ordered Sn0.75Si0.25O2 (space group P2, #3)
functional: r2SCAN
average nearest-neighbor distance around Sn (CN = 6): 2.061 Å
average nearest-neighbor distance around Si (CN = 6): 1.826 Å

GeSn2SiO8 (space group Pmmm, #47)
functional: PBE
average nearest-neighbor distance around Sn (CN = 6): 2.066 Å

Sn3S2Se4 (space group Cm, #8)
functional: r2SCAN+D3(BJ)
average nearest-neighbor distance around Sn (CN = 6): 2.665 Å

Cs2SnPbI6 (space group Pmn2_1, #31)
functional: PBE
average nearest-neighbor distance around Sn (CN = 6): 3.248 Å

W2HfSnS8 (space group C2/m)
functional: PBEsol
average nearest-neighbor distance around Sn (CN = 6): 2.637 Å
average nearest-neighbor distance around Hf (CN = 6): 2.514 Å

HfSnO4 (space group P2_1/c, #14)
functional: PBEsol
average nearest-neighbor distance around Sn (CN = 6): 2.072 Å

MgSn4Se3Te2 (space group Cm, #8)
functional: PBE
average nearest-neighbor distance around Sn (CN = 6): 3.106 Å

Pb3ZrSn2O9 (space group Cm)
functional: PBEsol
average nearest-neighbor distance around Sn (CN = 6): 2.066 Å

ZnSnO3 (space group C2/m)
functional: PBE
average nearest-neighbor distance around Sn (CN = 6): 2.128 Å

ordered Sn0.75Ge0.25O2 (space group C2/m, #12)
functional: PBEsol
average nearest-neighbor distance around Sn (CN = 6): 2.064 Å